DFT results

When Ti4Ru5Al (P4/mmm) is calculated with HSE06 (remark: doubtful: it includes the strain energy of another functional's geometry), the formation energy is -1.03 eV atom⁻¹.
We ran PBEsol on Sc₂BiSe (scandium bismuth selenide) (R3m) and found that its formation energy is -1.15 eV atom⁻¹.
We ran MACE-MPA-0 (machine-learned potential) on ErHCl (R3̄m) (remark: doubtful: it includes the strain energy of another functional's geometry) and found that its formation energy is -1.44 eV atom⁻¹.
We ran AM05 on pentavanadium octasulfide (V₅S₈) (C2/m) (remark: doubtful: it includes the strain energy of another functional's geometry) and found that its formation energy is -0.96 eV atom⁻¹.
We ran PBEsol on scandium oxyorthosilicate (Sc₂SiO₅) (I4₁/amd) and found that its formation energy is -3.33 eV atom⁻¹.
We ran PBEsol on ordered Mg₀.₂₅Zn₀.₇₅Se₀.₅S₀.₅ (Cmm2) and found that its formation energy is -0.86 eV atom⁻¹.
We ran AM05 on RuAgO₄ (ruthenium silver oxide) (I4₁/a) (remark: doubtful: it includes the strain energy of another functional's geometry) and found that its formation energy is -0.55 eV atom⁻¹.
When Cd2OSe (Cmc21) is calculated with PBEsol, the formation energy is -0.73 eV atom⁻¹.